rutile TiO₂ (#136)
functional: GW (G₀W₀@PBE)
remark: doubtful: the step to a band edge, which was taken from another method's bands, may not hold here
calculated VBM–CBM gap: 3.06 eV
observed: band gap 3.0 eV (rutile, bulk)

BaSnO₃ (#194)
functional: rSCAN
calculated VBM–CBM gap: 3.03 eV
observed: BaSnO3 (perovskite, Pm-3m): band gap 3.1 eV

OsIrTe₄ (#10)
functional: optB88-vdW
calculated VBM–CBM gap: 0.00 eV

LuWAs₃ (#167), external pressure of 2 GPa
functional: DFT-PBEsol
calculated VBM–CBM gap: 0.00 eV

Zr₂HfCN₂ (#139), in the unit cell of Ti₂HfCN₂
functional: RPBE
calculated VBM–CBM gap: 0.00 eV

WHfO₄ (#14)
functional: DFT-PBE
calculated VBM–CBM gap: 0.00 eV

ordered Cd₀.₅Hg₀.₅S (#115)
functional: DFT-r2SCAN
calculated VBM–CBM gap: 0.65 eV

GaAl₂P₃ (#156)
functional: PBE+D3(BJ)
calculated VBM–CBM gap: 1.57 eV

SnGe7S8 (Cm)
functional: rVV10
calculated VBM–CBM gap: 1.27 eV

Na₂VAlO₄ (#12), antiferromagnetic order between adjacent (010) planes
functional: DFT-r2SCAN
calculated VBM–CBM gap: 0.39 eV

ordered Ba₀.₅Sr₀.₅GeS₃ (#187)
functional: DFT-PBE
calculated VBM–CBM gap: 0.00 eV

cubic perovskite PbTiO₃, external pressure of 8 GPa
functional: MS2
calculated VBM–CBM gap: 1.83 eV

ordered Ba₀.₅Sr₀.₅Hf₀.₅Zr₀.₅O₃ (#47)
functional: DFT-HSE06
calculated VBM–CBM gap: 4.90 eV

ordered Sc₀.₅Ga₀.₅N (#156)
functional: GW (G₀W₀@PBE)
calculated VBM–CBM gap: 2.92 eV

CaZn₂PBi (#47)
functional: r2SCAN+D3(BJ)
calculated VBM–CBM gap: 0.00 eV

CsNaCl2 (R-3m)
functional: PBEsol+SOC
calculated VBM–CBM gap: 4.42 eV